Calculations on the Sc_Mg-B_Mg complex in B1 magnesium oxide (charge +1, spin 1/2, about Cs symmetry, nucleus: Sc with 6 O at 2.04 to 2.19 Å, part of the defect, 3.45 Å from the atom with the most spin) with DD-PBE0 on HSE06 geometries (remark: not checked against measurements; the sign means little, as η is near 1) yield a nuclear quadrupole coupling constant of ⁴⁵Sc of 11.1 MHz.

With HSE06, we obtain for the v_O-Sc_Zr complex in monoclinic zirconia in P2_1/c (charge +2, spin 1/2, on the O site with 3 Zr at a mean 2.09 Å, about C1 symmetry, nucleus: Sc with 6 O at 2.04 to 2.17 Å, part of the defect, 2.17 Å from the atom with the most spin) (remark: not checked against measurements; the sign means little, as η is near 1) a nuclear quadrupole coupling constant of ⁴⁵Sc of -29.7 MHz and an asymmetry parameter of the electric-field-gradient (EFG) tensor of 0.92.